HSE06 ΔSCF on r2SCAN geometries gives the vacancy–C complex (V_O–C_O) in α-Al2O3 (charge +2, atom: Al with 4 O at 1.80 to 2.09 Å and 1 C at 1.96 Å, 2.0 Å from the defect) (remark: such values missed their lab check, which had only other elements) an Al 2p core-level shift (CLS) referenced to the ideal bulk crystal of 0.18 eV.